First-principles data

According to r2SCAN+rVV10, Sr4Se3 (R-3m) (remark: metallic, and in good metals electrons carry most of the heat) has a B/G of 1.82, a longitudinal elastic wave velocity (v_l) of 3.86 km s⁻¹, a transverse acoustic velocity of 2.17 km s⁻¹, a v_m of 2.42 km s⁻¹, a Debye temperature of 222 K and a theoretical minimum κ_L of 0.43 W/(m·K).